Within PBE0-D3(BJ)//ωB97X-D3(BJ), electron-impact ion-pair formation from gas-phase AsHI giving AsH⁺ and I⁻ (remark: not checked against measurements) is found to have a thermochemical onset at 0 K of 8.82 eV.
the gas-phase ion-pair formation e⁻ + BMe2(NH2) → BMe(NH2)⁺ + CH3⁻ + e⁻ was studied in ωB97M-V//ωB97X-D3(BJ) (remark: not checked against measurements), where its thermochemical onset at 0 K equals 10.38 eV.
Within r2SCAN-D4//ωB97X-D3(BJ), electron-impact ion-pair formation of Mn⁺ and H⁻ from gas-phase MnH (remark: not checked against measurements; a ground state's spin is unsure) is found to have a thermochemical onset at 0 K of 8.31 eV.
Within PBE0-D3(BJ)//ωB97X-D3(BJ), the Br-loss channel forming Fe(CO)⁻ in DEA to gaseous FeBr(CO) (remark: not checked against measurements) is found to have a thermochemical onset at 0 K of 3.45 eV.